We ran transition-state theory with Eckart tunneling on ωB97M-V//ωB97X-D3(BJ) on the formation of PtH(PH₂)Cl₂(CO)₂ from PtCl₂(CO)₂ and PH₃ by gas-phase oxidative addition (remark: this method missed its lab check on rates; may be far slower at low pressure) and found that its log10 of the bimolecular rate constant in cm³/(molecule·s) at 100 °C (high-pressure limit) is -32.7, its log10 of the bimolecular rate constant in cm³/(molecule·s) at 200 °C (high-pressure limit) is -28.6, its log10 of the bimolecular rate constant in cm³/(molecule·s) at 300 °C (high-pressure limit) is -25.9 and its log10 of the bimolecular rate constant in cm³/(molecule·s) at 400 °C (high-pressure limit) is -24.0.
When the gas-phase protolysis SiF4 + (CH3)2NNH2 → SiF3NHN(CH3)2 + HF is calculated with transition-state theory with Eckart tunneling on r2SCAN-D4//ωB97X-D3(BJ) (remark: the same calculation in ωB97M-V missed its lab check on rates), the log10 of the bimolecular rate constant in cm³/(molecule·s) at 100 °C (high-pressure limit) is -27.6, the log10 of the bimolecular rate constant in cm³/(molecule·s) at 200 °C (high-pressure limit) is -24.8, the log10 of the bimolecular rate constant in cm³/(molecule·s) at 300 °C (high-pressure limit) is -23.0 and the log10 of the bimolecular rate constant in cm³/(molecule·s) at 400 °C (high-pressure limit) is -21.7.
When the gas-phase formation of Ta(NH₂)₃Cl₂ and CH₄ from Ta(CH₃)(NH₂)₂Cl₂ and NH₃ by protonolysis is calculated with transition-state theory with Eckart tunneling on PBE0-D3(BJ)//ωB97X-D3(BJ) (remark: the same calculation in ωB97M-V missed its lab check on rates), the log10 of the bimolecular rate constant in cm³/(molecule·s) at 100 °C (high-pressure limit) is -18.9, the log10 of the bimolecular rate constant in cm³/(molecule·s) at 200 °C (high-pressure limit) is -18.1, the log10 of the bimolecular rate constant in cm³/(molecule·s) at 300 °C (high-pressure limit) is -17.5 and the log10 of the bimolecular rate constant in cm³/(molecule·s) at 400 °C (high-pressure limit) is -17.0.
We ran transition-state theory with Eckart tunneling on r2SCAN-D4//ωB97X-D3(BJ) on the gas-phase formation of Sn(CH₃S)Cl₃ and HCl from SnCl₄ and CH₃SH by protonolysis (remark: the same calculation in ωB97M-V missed its lab check on rates) and found that its log10 of the bimolecular rate constant in cm³/(molecule·s) at 100 °C (high-pressure limit) is -18.2, its log10 of the bimolecular rate constant in cm³/(molecule·s) at 200 °C (high-pressure limit) is -17.3, its log10 of the bimolecular rate constant in cm³/(molecule·s) at 300 °C (high-pressure limit) is -16.7 and its log10 of the bimolecular rate constant in cm³/(molecule·s) at 400 °C (high-pressure limit) is -16.2.
When the gas-phase ligand exchange W((CH3)3CN)2(N(CH3)2)2 + BH3 → WH((CH3)3CN)2(N(CH3)2) + BH2N(CH3)2 is calculated with transition-state theory with Eckart tunneling on ωB97M-V//ωB97X-D3(BJ) (remark: not checked against measurements; in ωB97M-V at 300 °C it's limited by collisions, so only an upper bound; overstated, as the saddle lies below the reactants), the log10 of the bimolecular rate constant in cm³/(molecule·s) at 100 °C (high-pressure limit) is -9.2, the log10 of the bimolecular rate constant in cm³/(molecule·s) at 200 °C (high-pressure limit) is -9.2, the log10 of the bimolecular rate constant in cm³/(molecule·s) at 300 °C (high-pressure limit) is -9.1 and the log10 of the bimolecular rate constant in cm³/(molecule·s) at 400 °C (high-pressure limit) is -9.1.
When TaI₅ + GeH₄ → TaHI₄ + GeH₃I (gas-phase ligand exchange) is calculated with transition-state theory with Eckart tunneling on ωB97M-V//ωB97X-D3(BJ) (remark: not checked against measurements), the log10 of the bimolecular rate constant in cm³/(molecule·s) at 100 °C (high-pressure limit) is -23.8, the log10 of the bimolecular rate constant in cm³/(molecule·s) at 200 °C (high-pressure limit) is -21.6, the log10 of the bimolecular rate constant in cm³/(molecule·s) at 300 °C (high-pressure limit) is -20.1 and the log10 of the bimolecular rate constant in cm³/(molecule·s) at 400 °C (high-pressure limit) is -19.1.
When the gas-phase protolysis Si(CH3)2(OH)2 + H2O → Si(CH3)(OH)3 + CH4 is calculated with transition-state theory with Eckart tunneling on CCSD(T)//ωB97X-D3(BJ) (remark: the same calculation in ωB97M-V missed its lab check on rates), the log10 of the bimolecular rate constant in cm³/(molecule·s) at 100 °C (high-pressure limit) is -38.9, the log10 of the bimolecular rate constant in cm³/(molecule·s) at 200 °C (high-pressure limit) is -33.9, the log10 of the bimolecular rate constant in cm³/(molecule·s) at 300 °C (high-pressure limit) is -30.5 and the log10 of the bimolecular rate constant in cm³/(molecule·s) at 400 °C (high-pressure limit) is -28.1.